Li4NCl in R-3m, electrons by HSE06 + spin-orbit coupling => S (900 K, doping 1e+18 cm⁻³) -634 μV K⁻¹, S (900 K, doping 1e+19 cm⁻³) -436 μV K⁻¹, S (900 K, doping 1e+20 cm⁻³) -245 μV K⁻¹, S (900 K, doping 1e+21 cm⁻³) -94 μV K⁻¹
AgSrSF in P4/nmm, #129, electron transport by HSE06 + spin-orbit coupling => S (900 K, doping 1e+18 cm⁻³) -517 μV K⁻¹, S (900 K, doping 1e+19 cm⁻³) -321 μV K⁻¹, S (900 K, doping 1e+20 cm⁻³) -144 μV K⁻¹
BiInNi<sub>2</sub>Zr<sub>2</sub> in I-42d, #122, p-type transport by HSE06 + spin-orbit coupling => S (900 K, doping 1e+18 cm⁻³) -133 μV K⁻¹, S (900 K, doping 1e+19 cm⁻³) 1 μV K⁻¹, S (900 K, doping 1e+20 cm⁻³) 316 μV K⁻¹, S (900 K, doping 1e+21 cm⁻³) 160 μV K⁻¹
B2 OsHf, p-type transport by HSE06 + spin-orbit coupling => S (900 K, doping 1e+18 cm⁻³) 18 μV K⁻¹, S (900 K, doping 1e+19 cm⁻³) 18 μV K⁻¹, S (900 K, doping 1e+20 cm⁻³) 18 μV K⁻¹, S (900 K, doping 1e+21 cm⁻³) 23 μV K⁻¹
AsPO<sub>5</sub> in P2<sub>1</sub>2<sub>1</sub>2<sub>1</sub>, #19, p-type transport by HSE06 + spin-orbit coupling (remark: The holes are so heavy that they may hop rather than move in bands, which the calculation assumes) => S (900 K, doping 1e+18 cm⁻³) 826 μV K⁻¹, S (900 K, doping 1e+19 cm⁻³) 628 μV K⁻¹, S (900 K, doping 1e+20 cm⁻³) 429 μV K⁻¹, S (900 K, doping 1e+21 cm⁻³) 228 μV K⁻¹
Zr<sub>2</sub>SeS<sub>3</sub> in Pmn2<sub>1</sub>, #31, electron transport by HSE06 + spin-orbit coupling => S (900 K, doping 1e+18 cm⁻³) -768 μV K⁻¹, S (900 K, doping 1e+19 cm⁻³) -572 μV K⁻¹, S (900 K, doping 1e+20 cm⁻³) -374 μV K⁻¹, S (900 K, doping 1e+21 cm⁻³) -184 μV K⁻¹
HgAg<sub>2</sub>GeS<sub>4</sub> in Pc, #7, electron transport by r2SCAN + spin-orbit coupling (remark: The undoped crystal's own electrons and holes change the coefficient by 10 μV/K or more up to 10¹⁸ per cm³ at 900 K, and the second set's often at heavier doping and lower temperature too. Those values hang on the gap, and on giving electrons and holes the same relaxation time. r2SCAN usually makes a gap too narrow. HSE06 gives these bands a gap of 1.54 eV) => S (900 K, doping 1e+18 cm⁻³) -384 μV K⁻¹, S (900 K, doping 1e+19 cm⁻³) -208 μV K⁻¹, S (900 K, doping 1e+20 cm⁻³) -78 μV K⁻¹
CdIn4As4Se in R3m, electrons by r2SCAN + spin-orbit coupling (remark: The undoped crystal's own electrons and holes change the coefficient by 10 μV/K or more up to 10¹⁸ per cm³ at 600 K and up to 10¹⁸ at 900 K, and the second set's often at heavier doping and lower temperature too. Those values hang on the gap, and on giving electrons and holes the same relaxation time. r2SCAN usually makes a gap too narrow. HSE06 gives these bands a gap of 0.35 eV) => S (900 K, doping 1e+18 cm⁻³) -107 μV K⁻¹, S (900 K, doping 1e+19 cm⁻³) -99 μV K⁻¹
isokite (CaMgPO<sub>4</sub>F), p-type transport by r2SCAN + spin-orbit coupling (remark: The holes are so heavy that they may hop rather than move in bands, which the calculation assumes) => S (900 K, doping 1e+18 cm⁻³) 895 μV K⁻¹, S (900 K, doping 1e+19 cm⁻³) 697 μV K⁻¹, S (900 K, doping 1e+20 cm⁻³) 499 μV K⁻¹, S (900 K, doping 1e+21 cm⁻³) 300 μV K⁻¹
SiSeS in Ima2, #46, p-type transport by r2SCAN + spin-orbit coupling => S (900 K, doping 1e+18 cm⁻³) 749 μV K⁻¹, S (900 K, doping 1e+19 cm⁻³) 551 μV K⁻¹, S (900 K, doping 1e+20 cm⁻³) 352 μV K⁻¹, S (900 K, doping 1e+21 cm⁻³) 155 μV K⁻¹
Au<sub>2</sub>HgF<sub>8</sub> in P4/mcc, #124, p-type transport by HSE06 + spin-orbit coupling => S (900 K, doping 1e+18 cm⁻³) 844 μV K⁻¹, S (900 K, doping 1e+19 cm⁻³) 646 μV K⁻¹, S (900 K, doping 1e+20 cm⁻³) 448 μV K⁻¹, S (900 K, doping 1e+21 cm⁻³) 252 μV K⁻¹
GaAl4Sb5 in Imm2, electrons by HSE06 + spin-orbit coupling => S (900 K, doping 1e+18 cm⁻³) -668 μV K⁻¹, S (900 K, doping 1e+19 cm⁻³) -471 μV K⁻¹, S (900 K, doping 1e+20 cm⁻³) -280 μV K⁻¹, S (900 K, doping 1e+21 cm⁻³) -119 μV K⁻¹
Y<sub>4</sub>Te<sub>3</sub>S<sub>4</sub> in C2/m, #12, electron transport by r2SCAN + spin-orbit coupling => S (900 K, doping 1e+18 cm⁻³) -712 μV K⁻¹, S (900 K, doping 1e+19 cm⁻³) -513 μV K⁻¹, S (900 K, doping 1e+20 cm⁻³) -315 μV K⁻¹, S (900 K, doping 1e+21 cm⁻³) -112 μV K⁻¹
Ge(SeO3)2 in P21/c, electrons by r2SCAN + spin-orbit coupling => S (900 K, doping 1e+18 cm⁻³) -654 μV K⁻¹, S (900 K, doping 1e+19 cm⁻³) -456 μV K⁻¹, S (900 K, doping 1e+20 cm⁻³) -264 μV K⁻¹, S (900 K, doping 1e+21 cm⁻³) -112 μV K⁻¹
Bi<sub>2</sub>CaO<sub>4</sub> in C2/c, #15, p-type transport by r2SCAN + spin-orbit coupling (remark: The holes are so heavy that they may hop rather than move in bands, which the calculation assumes) => S (900 K, doping 1e+18 cm⁻³) 788 μV K⁻¹, S (900 K, doping 1e+19 cm⁻³) 590 μV K⁻¹, S (900 K, doping 1e+20 cm⁻³) 391 μV K⁻¹, S (900 K, doping 1e+21 cm⁻³) 194 μV K⁻¹
Y<sub>2</sub>Ge<sub>2</sub>O<sub>7</sub> in C2/m, #12, electron transport by HSE06 + spin-orbit coupling => S (900 K, doping 1e+18 cm⁻³) -535 μV K⁻¹, S (900 K, doping 1e+19 cm⁻³) -338 μV K⁻¹, S (900 K, doping 1e+20 cm⁻³) -156 μV K⁻¹